First-principles data

PdBi₂O₄ (space group P4/ncc), (001)-oriented surface; r2SCAN; ionization potential 4.6 eV
Ba₃GeO₅ (space group P4/ncc), (100)-oriented surface; r2SCAN; ionization potential 3.4 eV